Computed values

Task: estimate the r2SCAN+rVV10 result for the (10-1) surface plane of Cs2MgTiTe4 (C2/c, No. 15).
Answer: surface energy 0.24 J/m2

Q: What does PBEsol give for the (210) surface plane of ScIr2Al (Fm-3m, No. 225)?
A: The surface energy is 2.53 J/m2.

Q: What does r²SCAN give for the (10-12) surface plane of Sr3(BO3)P (P63/mmc, No. 194)?
A: The surface energy is 0.88 J/m2.

Q: What does r2SCAN+U give for the (100) surface plane of CaLaFeO4 (Cmc21, No. 36) (remark: may be polar)?
A: The surface energy is 1.90 J/m2.

Q: What does r²SCAN give for the (110) surface plane of BeAlCrSe4 (Imma, No. 74)?
A: The surface energy is 0.58 J/m2.

Task: estimate the r2SCAN+rVV10 result for the (0001) surface plane of Ba12CoHf10TaO36 (R3m, No. 160) (spin-unpolarized) (remark: may be polar).
Answer: surface energy 1.95 J/m2

Task: estimate the r²SCAN result for the (100) surface plane of Y6Al2N (Fm-3m, No. 225).
Answer: surface energy 1.06 J/m2

Task: estimate the r²SCAN result for the (118) surface plane of LiBa2GaP2S (I-4m2, No. 119).
Answer: surface energy 0.60 J/m2

Q: What does r2SCAN+rVV10 give for the (010) surface plane of YCrB4 (Pbam, No. 55)?
A: The surface energy is 3.28 J/m2.

Task: estimate the r²SCAN result for the (10-11) surface of MoOs4B5 (P-6m2).
Answer: surface energy 3.19 J/m2

Q: What does r²SCAN give for the (211) surface plane of AlCr2Te4 (Fd-3m, No. 227)?
A: The surface energy is 0.45 J/m2.

Task: estimate the r²SCAN result for the (11-1) surface plane of RbLu7Ga6Si2O24 (C2, No. 5).
Answer: surface energy 1.26 J/m2

Task: estimate the r2SCAN+rVV10 result for the (001) surface plane of ScAsTe3 (Pnma, No. 62).
Answer: surface energy 0.16 J/m2

Q: What does r²SCAN give for the (101) surface plane of HgGaAlSiAs4 (P222, No. 16)?
A: The surface energy is 0.62 J/m2.

Task: estimate the r2SCAN+rVV10 result for the (100) surface plane of Ti2Ta2Ga5Sb3 (P2, No. 3).
Answer: surface energy 1.45 J/m2

Task: estimate the r2SCAN+rVV10 result for the (321) surface plane of Bi2Nb3Te5 (I-43m, No. 217) (remark: may be polar).
Answer: surface energy 1.07 J/m2

Task: estimate the r2SCAN+rVV10 result for the (001) surface plane of Ba4PtP2 (I-42d, No. 122) (remark: may be polar).
Answer: surface energy 0.78 J/m2

Task: estimate the r²SCAN result for the (001) surface plane of CaGaC3 (Pmmm, No. 47) (remark: perhaps lowered by a distortion).
Answer: surface energy 0.71 J/m2

Q: What does r²SCAN give for the (150) surface of AlSi4C4N (Cmc21)?
A: The surface energy is 2.54 J/m2.

Task: estimate the r²SCAN result for the (10-14) surface plane of CsAu2Zn (R-3m, No. 166).
Answer: surface energy 0.42 J/m2

Task: estimate the r²SCAN result for the (221) surface plane of SrCaNi2H6 (Fm-3m, No. 225) (spin-unpolarized).
Answer: surface energy 0.90 J/m2

Q: What does r²SCAN give for the (010) surface plane of KV4O10F (Cm, No. 8) (alternative slab cut)?
A: The surface energy is 0.20 J/m2.

Q: What does r2SCAN+rVV10 give for the (001) surface plane of NO2F (Aea2, No. 41) (remark: perhaps lowered by a distortion)?
A: The surface energy is 0.08 J/m2.

Task: estimate the r²SCAN result for the (100) surface plane of LiTl2GaF6 (Fm-3m, No. 225).
Answer: surface energy 0.34 J/m2